Calculated properties

optB88-vdW//rev-vdW-DF2 predicts that the reaction CH3OH* → CH3* + OH* on Ir(111) precovered with 2.5 Me-amd per nm² (1.61 nm² cell, Me-amd: N,N'-dimethylacetamidinate) (remark: the same calculation in rev-vdW-DF2 missed its lab check on clean surfaces' barriers; a lower path, on which other bonds change too, may exist; it binds differently on the clean surface; the clean surface's cell may differ in width) has a ΔE_a,app (covered − clean), with gas-phase reference states of -0.15 eV.

r2SCAN+rVV10//rev-vdW-DF2 predicts that the reaction SiH3N(CH3)2* → N(CH3)2* + SiH3* on Si-terminated tetragonal MoSi2(112) precovered with 19.4 Mo per nm² (1.24 nm² cell) (remark: the same calculation in rev-vdW-DF2 missed its lab check on clean surfaces' barriers; the barrier may be too high, as the path starts above the reactants' lowest state; the surface itself rearranges; the layer rearranges into a higher form than its reference, and a lower one may exist; it binds differently on the clean surface) has a ΔE_a,app (covered − clean), with gas-phase reference states of -1.82 eV.

rev-vdW-DF2 predicts that the reaction Cu(hfac)(cod)* → Cu(CF3C(O)CC(CF3)O)(cod)* + H* on Al-terminated θ-CuAl2(001) precovered with 15.9 Al per nm² (1.83 nm² cell, cod: 1,5-cyclooctadiene, hfac: hexafluoroacetylacetonate) (remark: this method missed its lab check on clean surfaces' barriers; the surface itself rearranges; the clean surface was searched harder than the layer; it binds differently on the clean surface) has a ΔE_a,app (covered − clean), with gas-phase reference states of 0.61 eV.

RPBE//rev-vdW-DF2 gives the reaction CH3OH* → CH3O* + H* on Rh(111) precovered with 2.5 Me-amd per nm² (1.57 nm² cell, Me-amd: N,N'-dimethylacetamidinate) (remark: it binds differently on the clean surface; the clean surface's cell may differ in width) a ΔE_a,app (covered − clean), with gas-phase reference states of 0.24 eV.

optB88-vdW//rev-vdW-DF2 predicts that the reaction CH3CH2OH* → CH2CH2OH* + H* on Ru(0001) precovered with 2.9 tmm per nm² (1.02 nm² cell, tmm: trimethylenemethane) (remark: the same calculation in rev-vdW-DF2 missed its lab check on clean surfaces' barriers; it binds differently on the clean surface) has a ΔE_a,app (covered − clean), with gas-phase reference states of 1.31 eV.

RPBE//rev-vdW-DF2 gives the reaction SiCl* → Cl* + Si* on Si-terminated NbSi2(10-12) precovered with 3.9 N per nm² (slab cell with a surface area of 1.53 nm²) (remark: the layer has a lower arrangement that the search missed; the surface itself rearranges; the search may have missed a lower arrangement of the layer) a ΔE_a,app (covered − clean), with gas-phase reference states of 0.01 eV.

optB88-vdW//rev-vdW-DF2 gives the reaction Si3H8* → SiH3SiH2SiH2* + H* on Si-terminated CoSi2(111) precovered with 4.0 (Cp) per nm² (slab cell with a surface area of 1.49 nm²) (remark: the same calculation in rev-vdW-DF2 missed its lab check on clean surfaces' barriers; the layer has a lower arrangement that the search missed; the clean surface's cell may differ in width; the clean surface's value is doubtful) a ΔE_a,app (covered − clean), with gas-phase reference states of 0.87 eV.

r2SCAN+rVV10//rev-vdW-DF2 gives the elementary step Co(CH2CHCH2)(CO)3* → Co(CH2CHCH)(CO)3* + H* on CoSi(100) (Co/Si termination, CO precoverage 3.8 nm⁻²) (slab cell with a surface area of 1.56 nm²) (remark: the same calculation in rev-vdW-DF2 missed its lab check on clean surfaces' barriers; the clean surface was searched harder than the layer; the slab's lower magnetic state isn't used; the clean surface's value is doubtful; the clean surface's cell may differ in width; it binds differently on the clean surface) a ΔE_a,app (covered − clean), with gas-phase reference states of 0.36 eV.

r2SCAN+rVV10//rev-vdW-DF2 gives MoCl4* → MoCl3* + Cl* on Mo(110) already carrying 10.7 × 10¹⁴ CO/cm² (slab cell with a surface area of 1.12 nm²) (remark: the same calculation in rev-vdW-DF2 missed its lab check on clean surfaces' barriers; the saddle has no imaginary mode on a rigid slab; it binds differently on the clean surface; the top lies below the separated reactants or products) a ΔE_a,app (covered − clean), with gas-phase reference states of 4.34 eV.

optB88-vdW//rev-vdW-DF2 gives SiH3Cl* → SiH3* + Cl* on the Si-terminated NiSi2(111) surface with 7.8 CO/nm² preadsorbed (slab cell with a surface area of 1.15 nm²) (remark: the same calculation in rev-vdW-DF2 missed its lab check on clean surfaces' barriers; the layer has a lower arrangement that the search missed; the surface itself rearranges; counts from the reactant's rearranged layer; the top may be too high, as its layer is in a higher form than the reactant's; the layer is metastable; it binds differently on the clean surface) a ΔE_a,app (covered − clean), with gas-phase reference states of 0.55 eV.

r2SCAN+rVV10//rev-vdW-DF2 gives the elementary step SiH3Cl* → SiH3* + Cl* on RuSi(110) (CsCl structure, Ru/Si termination) precovered with 12.3 F nm⁻² (slab cell with a surface area of 0.97 nm²) (remark: the same calculation in rev-vdW-DF2 missed its lab check on clean surfaces' barriers; the layer has a lower arrangement that the search missed; the barrier may be far too high, as the path may not begin at the reactant's lowest pose; the surface itself rearranges; counts from the reactant's rearranged layer; the top may be too high, as its layer is in a higher form than the reactant's; may include a further rebuilding of the surface; only an estimate, as no saddle converged; it binds differently on the clean surface) a ΔE_a,app (covered − clean), with gas-phase reference states of 2.04 eV.

optB88-vdW//rev-vdW-DF2 gives the reaction AlH3(N(CH3)3)* → AlH2(N(CH3)3)* + H* on Al-terminated RuAl(100) precovered with 2.5 Me-amd per nm² (1.61 nm² cell, Me-amd: N,N'-dimethylacetamidinate) (remark: the same calculation in rev-vdW-DF2 missed its lab check on clean surfaces' barriers; the clean surface's cell may differ in width) a ΔE_a,app (covered − clean), with gas-phase reference states of 0.34 eV.

r2SCAN+rVV10//rev-vdW-DF2 gives the reaction TaBr5* + H* → TaBr4* + HBr* on Si-terminated TaSi2(10-12) precovered with 13.8 H per nm² (1.53 nm² cell) (remark: the same calculation in rev-vdW-DF2 missed its lab check on clean surfaces' barriers; the barrier may be too high, as the path starts above the reactants' lowest state; the layer rearranges into a higher form than its reference, and a lower one may exist; it binds differently on the clean surface) a ΔE_a,app (covered − clean), with gas-phase reference states of 1.52 eV.

RPBE//rev-vdW-DF2 predicts that the reaction Ti(N(CH3)2)2Cl2* + Si* → Ti(N(CH3)2)2Cl* + SiCl* on Si-terminated C54-TiSi2(111) precovered with 8.8 Si per nm² (slab cell with a surface area of 1.82 nm²) (remark: the search may have missed a lower arrangement of the layer; the barrier may be too low, as DFT didn't follow the whole path; it binds differently on the clean surface; the clean surface's cell may differ in width) has a ΔE_a,app (covered − clean), with gas-phase reference states of 0.13 eV.

RPBE//rev-vdW-DF2 gives the decomposition of SiH2I2* to SiH2I* + I* over silicon-terminated Mo3Si(110) with preadsorbed oxygen (17.0 atoms/nm²) (slab cell with a surface area of 1.35 nm²) (remark: the layer has a lower arrangement that the search missed; the surface itself rearranges; counts from the reactant's rearranged layer; the top may be too high, as its layer is in a higher form than the reactant's; the search may have missed a lower arrangement of the layer; may include a further rebuilding of the surface; only an estimate, as no saddle converged; it binds differently on the clean surface) a ΔE_a,app (covered − clean), with gas-phase reference states of 1.85 eV.

RPBE//rev-vdW-DF2 predicts that the reaction H2O* + O* → 2 OH* on Ni/Si-terminated NiSi(111) precovered with 13.0 O per nm² (slab cell with a surface area of 1.16 nm²) (remark: the layer has a lower arrangement that the search missed; the surface itself rearranges; the layer rearranges into a lower form than its reference; may include a further rebuilding of the surface; the top lies below the separated reactants or products) has a ΔE_a,app (covered − clean), with gas-phase reference states of -1.75 eV.